tetragonal Ta2WO6 [P4_2/mnm, #136], (0 0 1) facet, thickness t = 8.5 Å | GGA-PBEsol | specific surface energy 1.97 J m⁻²
Y5IrZn4 [P4/mmm], (110) surface, 4.9 Å film | GGA-PBEsol | specific surface energy 1.20 J m⁻²
tetragonal Ta2Pt [I4/mcm, #140], (1 0 0) facet, thickness t = 12.7 Å | GGA-PBEsol | specific surface energy 2.82 J m⁻²
tetragonal WIr [P4/mmm, #123], (1 1 0) facet, thickness t = 5.8 Å | r²SCAN | specific surface energy 3.73 J m⁻²